Computed values

Li4CuNBr2 (space group Immm), (100) surface, 7.3 Å film
functional: HSE06 hybrid DFT
ionization potential: 4.25 eV

C15 Laves phase TaV2, Sb on the Ta site, on 1 of 8 sublattice sites
functional: r2SCAN meta-GGA
density of states within about 0.4 eV of the Fermi level: 1.145 states/eV per atom